First-principles data

Compound & Space group & Method & Ionization potential (IP) [eV] \\
\hline
monoclinic LiBa$_4$Ta$_3$N$_8$(001) & #14 & DFT (r2SCAN) & 2.5 \\
monoclinic Ca$_8$As$_2$S$_5$(10$\bar{1}$) & #14 & DFT (r2SCAN) & 3.9 \\